Computed values

VMoIrSi [F-43m, No. 216] by r2SCAN meta-GGA => dip position in the reflection spectrum 470 nm, reflectivity at the bottom of the spectral dip 59 %
Ba2ZnIn3 [Cm, No. 8] by r2SCAN meta-GGA => bulk modulus K 34 GPa